{"compound": "AgCdHf2", "space_group": "#99", "system": "-1.5% biaxial strain in the (001) plane", "method": "DFT (PBE)", "strain perpendicular to the (001) plane [%]": 2.125}
{"compound": "B2Ir2Zn", "space_group": "#139", "system": "-3.6% biaxial strain in the (001) plane", "method": "DFT (PBE)", "strain perpendicular to the (001) plane [%]": 5.111}